DFT results

According to PBEsol + Boltzmann transport with a constant mean free path, YAl (space group Pm-3m, #221) (r2SCAN-relaxed structure) (remark: not checked against measurements) has a [ρ(B) − ρ(0)]/ρ(0) (orbital, B ⊥ J, mean of three axes, Bλ = 100 T nm) of 0.66 %, a [ρ(B) − ρ(0)]/ρ(0) (orbital, B ⊥ J, mean of three axes, Bλ = 1000 T nm) of 40 %, a relative resistivity change from orbital motion in a longitudinal magnetic field, averaged over three axes at Bℓ = 100 T nm of 0.080 % and a relative resistivity change from orbital motion in a longitudinal magnetic field, averaged over three axes at Bℓ = 1000 T nm of 1.5 %.
At the r²SCAN + SOC + Boltzmann transport with a constant mean free path level, NbO (space group Pm-3m, #221) (r2SCAN-relaxed structure) (remark: not checked against measurements) shows a [ρ(B) − ρ(0)]/ρ(0) (orbital, B ⊥ J, mean of three axes, Bλ = 100 T nm) of 1.1 %, a [ρ(B) − ρ(0)]/ρ(0) (orbital, B ⊥ J, mean of three axes, Bλ = 1000 T nm) of 32 %, a relative resistivity change from orbital motion in a longitudinal magnetic field, averaged over three axes at Bℓ = 100 T nm of 0.65 % and a relative resistivity change from orbital motion in a longitudinal magnetic field, averaged over three axes at Bℓ = 1000 T nm of 19 %.
At the HSE06 + Boltzmann transport with a constant mean free path level, Pd5ZnP (space group P4/mmm, #123) (r2SCAN-relaxed structure) (remark: not checked against measurements) shows a [ρ(B) − ρ(0)]/ρ(0) (orbital, B ⊥ J, mean of three axes, Bλ = 100 T nm) of 0.99 %, a [ρ(B) − ρ(0)]/ρ(0) (orbital, B ⊥ J, mean of three axes, Bλ = 1000 T nm) of 32 %, a relative resistivity change from orbital motion in a longitudinal magnetic field, averaged over three axes at Bℓ = 100 T nm of 0.33 % and a relative resistivity change from orbital motion in a longitudinal magnetic field, averaged over three axes at Bℓ = 1000 T nm of 9.0 %.
At the PBEsol + Boltzmann transport with a constant mean free path level, ScCd3 (space group P6_3/mmc, #194) (r2SCAN-relaxed structure) (remark: not checked against measurements) shows a [ρ(B) − ρ(0)]/ρ(0) (orbital, B ⊥ J, mean of three axes, Bλ = 100 T nm) of 1.7 %, a [ρ(B) − ρ(0)]/ρ(0) (orbital, B ⊥ J, mean of three axes, Bλ = 1000 T nm) of 57 %, a relative resistivity change from orbital motion in a longitudinal magnetic field, averaged over three axes at Bℓ = 100 T nm of 0.62 % and a relative resistivity change from orbital motion in a longitudinal magnetic field, averaged over three axes at Bℓ = 1000 T nm of 14 %.